DFT results

| compound | symmetry | case | method | remark | result |
|---|---|---|---|---|---|
| In2S | R-3m | neutral In interstitial, 24-atom cell, In-rich | DFT-r2SCAN | doubtful: it includes the strain energy of another functional's geometry | formation energy E_f 1.01 eV |
| Al3Ag | P4/nmm | - | mBEEF | - | average DOS within approximately ±0.2 eV of the Fermi level 0.339 states/eV per atom |
| KB6 | Pm-3m | selenium atom occupying a boron lattice site (SeB), 1 in 24 | DFT (LDA) | doubtful: it includes the strain energy of another functional's geometry | substitution energy E_sub -0.09 eV |
| Sc4IrAl3 | Pmmm | neutral Sc vacancy (next to 6 Al, 2 Ir and 6 Sc), 32-atom cell | HISS | - | average DOS within approximately ±0.4 eV of the Fermi level 0.297 states/eV per atom |
| BiSnBa2O6 | Fm-3m | - | r²SCAN-L | - | average DOS within approximately ±0.4 eV of the Fermi level 0.110 states/eV per atom |
| CuP2BiSe6 | R-3 | nanosheet, 2 layers | rev-vdW-DF2 | - | ionization potential (IP) 5.63 eV |
| (11-20)-oriented NiY2As2 surface | P6_3/mmc | 4.0 Å film | DFT-r2SCAN | - | surface formation energy 1.29 J m-2 |
| Co3Ta | I4/mmm | molybdenum atom occupying a tantalum lattice site (MoTa), 12.5% Mo | DFT-PBEsol | - | unit-cell parameter a 3.595 Å; cell parameter along the c axis 7.237 Å; average nearest-neighbor distance at the 12-coordinate dopant site 2.518 Å; lattice volume change on a per-atom basis -0.639 % |
| (101)-oriented ZnCu2Cl4 surface | I-42m | 4.7 Å film | SOGGA | doubtful: it includes the strain energy of another functional's geometry | surface formation energy 0.10 J m-2 |
| GaCo2Fe | Fm-3m | silicon atom occupying a cobalt lattice site (SiCo), 1 in 16 | DFT-r2SCAN | - | unit-cell parameter a 5.694 Å; average nearest-neighbor distance at the 8-coordinate dopant site 2.518 Å; lattice volume change on a per-atom basis 1.212 % |
| L12 Co3V | - | hafnium atom occupying a vanadium lattice site (Hf_{V}), 1 in 8 | DFT-PBEsol | - | average DOS within approximately ±0.4 eV of the Fermi level 1.072 states/eV per atom |
| RuLa5Te4 | - | thin (001)-oriented layer, about 10 Å thick (on the ordered crystal's own axes), with Fe for the outermost Ru | DFT-PBEsol | - | average nearest-neighbor distance 2.911 Å; thickness d from the bottommost to the topmost atom 6.575 Å; nearest-neighbour separation between a substitutional atom and the host film 2.621 Å |
| SnFeMnTa | F-43m | neutral manganese-site vacancy (VMn), 32-atom cell, from the pure elements | DFT-PBEsol | doubtful: the cells may differ in a second way, such as a distortion that only some of them made, so their differences needn't come from the stated change | formation energy E_f 0.29 eV |
| Fe5Co2Rh | I4/mmm | - | DFT-PBEsol | - | energy of mixing ΔE_mix (reference states: Fe5Rh3 and Fe5Co3, both in space group Im-3m) 20.81 meV/atom; Hill-averaged shear modulus GH 102.3 GPa; Young's modulus (Voigt–Reuss–Hill average) 264.8 GPa; ω_max(Γ) of the simulation cell 326.7 cm-1; ν_VRH 0.294; vL (polycrystal) 6.263 km s⁻¹ |
| (110)-oriented Bi3NaO4Br2 surface | Amm2 | 3.9 Å film | DFT-PBEsol | - | CBM depth below vacuum 3.03 eV |
| Zn3AuRhIrZr3 | P3 | cadmium atom occupying a zinc lattice site (CdZn), 1 in 9 | HISS | - | average DOS within approximately ±0.4 eV of the Fermi level 0.453 states/eV per atom |
| Ag2Pt | - | thin (10-11)-oriented layer, about 11 Å thick ({511} on the underlying cubic axes), with Cu for the outermost Ag | DFT (LDA) | - | average DOS within approximately ±0.2 eV of the Fermi level 0.414 states/eV per atom |
| VW2Ta5C8 | Cm | neutral tantalum-site vacancy (v_{Ta}) (site 1 of 5), 48-atom cell | DFT-PBEsol | - | average DOS within approximately ±0.4 eV of the Fermi level 0.349 states/eV per atom |
| Cu8AuAgCa4As6 | I-42m | - | DFT-HSE06 | - | theoretical bandgap energy 0.00 eV |
| ordered Mg0.5Cd0.5Se0.625Te0.375 | Pm | sodium atom occupying a magnesium lattice site (NaMg) (site 2 of 4), 1 in 8 | SevenNet-l3i5 (machine-learned potential) | - | substitution energy E_sub 0.78 eV |
| Cd2MnSbO6 | C2/m | Hg substituting for Cd, 1 in 8 | AM05 | not the ground state | net spin magnetic moment per cell 16 μB; largest local spin magnetic moment μ_spin 3.609 μB |
| Ni2TiTaSr2As4 | C222 | - | DFT-PBEsol | - | bulk modulus K 76 GPa |
| (110)-oriented Cu2SiS3 surface | Cmc2_1 | 16.3 Å film | DFT-HSE06 | - | average nearest-neighbor distance 2.160 Å; vertical distance between the film's topmost and bottommost nuclei 15.26 Å; closest atom–atom distance 2.043 Å |
| GaCaLiF6 | P312 | - | DFT-HSE06 | - | ΔEf -3.32 eV atom⁻¹ |
| Pd3RhTe6 | R3 | indium atom occupying a palladium lattice site (InPd) (site 2 of 3), 1 in 12 | DFT-r2SCAN | doubtful | average DOS within approximately ±0.4 eV of the Fermi level 0.482 states/eV per atom |
| Hf4CN3 | P4/mmm | (110) surface, 4.5 Å film | DFT-PBEsol | - | theoretical bandgap energy 0.00 eV |
| MnFe3Si4 | R3 | - | WC | - | average DOS within approximately ±0.4 eV of the Fermi level 0.848 states/eV per atom; spin polarization near the Fermi level -8.81 %; largest local spin magnetic moment μ_spin 0.496 μB |
| Co3BSn | Pm-3m | neutral boron-site vacancy (VB), 35-atom cell, from the pure elements | PET-OMat-S (machine-learned potential) | - | formation energy E_f 0.43 eV |
| (010)-oriented BiPbO2F surface | P2_1/m | 7.7 Å film | DFT-r2SCAN | - | theoretical bandgap energy 3.31 eV |
| Ba2HfZr2O8 | C2/m | - | MACE-MPA-0 (machine-learned potential) | - | Hill-averaged shear modulus GH 36.83 GPa; Young's modulus (Voigt–Reuss–Hill average) 98.03 GPa; ω_max(Γ) of the simulation cell 619.9 cm-1; energy of mixing ΔE_mix (reference states: Ba2Hf3O8 and Ba2Zr3O8, both in space group C2/m) -2.841 meV/atom; ν_VRH 0.331; vL (polycrystal) 5.045 km s⁻¹ |
| GeAs2Te4 | R-3m | nanosheet, 2 layers | HISS | - | average electron effective mass 0.06 mₑ |
| ZnBa3O4 | R-3c | neutral interstitial zinc (Zn_{i}), 32-atom cell, from the pure elements | DFT-PBEsol | - | formation energy E_f 2.65 eV |